Computed values

BAs:Sn (F-43m, [Sn] = 2.3×10²¹ cm⁻³, 6.25% of the B sublattice), regularly spaced neutral dopants, constrained to the pristine r2SCAN cell, no SO coupling / r2SCAN (remark: the same calculation in HSE06 missed its lab check) / electron optical mass: 0.413 mₑ / ω_p (unscreened): 2.76 eV
Pmc21 MgZnO₂ doped with 1.3×10^21 cm^-3 Sb on Mg sites (6.25% substitution), ordered alloy host, neutral dopants in a periodic supercell, lattice fixed at undoped r2SCAN values, C_s site, without spin-orbit coupling / r2SCAN (remark: the same calculation in HSE06 missed its lab check; another form is close in energy, and other methods may prefer it; the mass is rough, as the band is strongly mixed) / electron optical mass: 0.689 mₑ / ω_p (unscreened): 1.63 eV
heavily germanium-doped ZnO (P63mc, 2.78% of the zinc replaced, 1.2×10²¹ dopant atoms/cm³), neutral impurities periodically arranged on sites of 3m symmetry, undoped crystal's r2SCAN cell dimensions, no spin-orbit interaction / LAK on r2SCAN geometries (remark: the same calculation in HSE06 missed its lab check; another form is close in energy, and other methods may prefer it) / electron optical mass: 0.568 mₑ / ω_p (unscreened): 2.39 eV
2H-phase WSe₂ (P63/mmc) with 1% Br-for-Se substitution (dopant concentration 3.2×10²⁰ cm⁻³), bulk layered compound, periodic impurities in the neutral charge state, lattice vectors from r2SCAN+rVV10 before doping, SOC off / r2SCAN on r2SCAN+rVV10 geometries (remark: the same calculation in HSE06 missed its lab check) / electron optical mass: 0.647 mₑ / ω_p (unscreened): 0.829 eV
MgZnO2 (Pmc21) with Hf on 3.12% of the Mg sites (6.6×10²⁰ cm⁻³), ordered alloy, periodic array of neutral dopants, at the undoped r2SCAN lattice, no spin-orbit coupling / LAK on r2SCAN geometries (remark: the same calculation in HSE06 missed its lab check) / electron optical mass: 0.504 mₑ / ω_p (unscreened): 1.90 eV